Simulation summary

According to optB86b-vdW, V2Cu2AlIn [P4mm] (1 + 1 superlattice) has a density of states within about 0.4 eV of the Fermi level of 0.599 states/eV per atom.
According to HSE, CaLaTeSe [P4/mmm] (3 + 3 superlattice) has a density of states within about 0.4 eV of the Fermi level of 0.298 states/eV per atom.
At the LAK level, Ta$_{2}$V$_{2}$GeSi [P4mm] shows a density of states within about 0.4 eV of the Fermi level of 0.504 states/eV per atom.
According to LDA+SOC, CsRbCd2Sb2 [P4mm] has a density of states within about 0.4 eV of the Fermi level of 0.147 states/eV per atom.
According to r²SCAN, Hf$_{2}$IrPdSi$_{2}$ [Pmc2$_{1}$] (1 + 1 superlattice) has a density of states within about 0.4 eV of the Fermi level of 0.477 states/eV per atom.
At the r²SCAN level, Ni$_{4}$In$_{3}$Sn$_{3}$ [P2/m] (1 + 1 superlattice) shows a density of states within about 0.4 eV of the Fermi level of 0.389 states/eV per atom.
According to HSE12, HfZrNi$_{2}$Si$_{2}$Ge$_{2}$ [Pm] (2 + 2 superlattice) has a density of states within about 0.4 eV of the Fermi level of 0.386 states/eV per atom.
According to GGA-PBEsol, Fe$_{2}$GaGe [Fm$\bar{3}$m] has a density of states within about 0.4 eV of the Fermi level of 0.954 states/eV per atom, a spin polarisation near the Fermi level of -17.71 % and a largest spin moment on one atom of 0.167 μB.
At the r²SCAN level, YGaSi$_{2}$ [P4/mmm] shows a density of states within about 0.4 eV of the Fermi level of 0.365 states/eV per atom.
According to WC, Pb$_{3}$NBi [P6$_{3}$/mmc] has a density of states within about 0.4 eV of the Fermi level of 0.333 states/eV per atom.
At the GGA-PBEsol level, TaNi$_{2}$Pd [Pmmn] shows a density of states within about 0.4 eV of the Fermi level of 0.599 states/eV per atom.
At the vdW-DF2 level, CdHfPd$_{2}$ [Fm$\bar{3}$m] shows a density of states within about 0.4 eV of the Fermi level of 0.623 states/eV per atom.
At the r²SCAN level, LaRuAl3 [Pm-3m] shows a density of states within about 0.4 eV of the Fermi level of 0.273 states/eV per atom.
According to GGA-PBEsol, TaNbWAl [P4/mmm] (2 + 2 superlattice) has a density of states within about 0.4 eV of the Fermi level of 0.660 states/eV per atom.
According to WC, YScAu$_{2}$Cd$_{2}$ [P4/mmm] (1 + 1 superlattice) has a density of states within about 0.4 eV of the Fermi level of 0.471 states/eV per atom.
At the WC level, TiFe$_{2}$Al [P4/mmm] shows a density of states within about 0.4 eV of the Fermi level of 1.132 states/eV per atom, a spin polarisation near the Fermi level of -29.59 % and a largest spin moment on one atom of 0.314 μB.
At the TM level, BaAg$_{2}$SbAs [I4mm] (1 + 1 superlattice) shows a density of states within about 0.4 eV of the Fermi level of 0.380 states/eV per atom.
According to r²SCAN, NiRuAl$_{3}$ [Cmme] (2 + 2 superlattice) has a density of states within about 0.4 eV of the Fermi level of 0.372 states/eV per atom.
According to r²SCAN, GdZn$_{2}$Ge$_{2}$ [I4/mmm] has a density of states within about 0.4 eV of the Fermi level of 0.314 states/eV per atom, a spin polarisation near the Fermi level of -8.10 % and a largest spin moment on one atom of 6.818 μB.
At the GGA-PBEsol level, ZrScAl [P3m1] (4 + 4 superlattice) shows a density of states within about 0.4 eV of the Fermi level of 1.077 states/eV per atom.
At the r²SCAN level, Hf$_{4}$MnFe$_{3}$ [P4/mmm] shows a density of states within about 0.4 eV of the Fermi level of 1.009 states/eV per atom, a spin polarisation near the Fermi level of -42.33 % and a largest spin moment on one atom of 2.802 μB.
According to GGA-PBEsol, CoRhIn$_{4}$ [Pmmm] (2 + 2 superlattice) has a density of states within about 0.4 eV of the Fermi level of 0.581 states/eV per atom.
According to HSE, TaNbAl6 [P4/mmm] (1 + 1 superlattice) has a density of states within about 0.4 eV of the Fermi level of 0.120 states/eV per atom.
According to GGA-PBEsol, InBi [P2$_{1}$/m] (4 + 4 superlattice) (remark: doubtful) has a density of states within about 0.4 eV of the Fermi level of 0.431 states/eV per atom.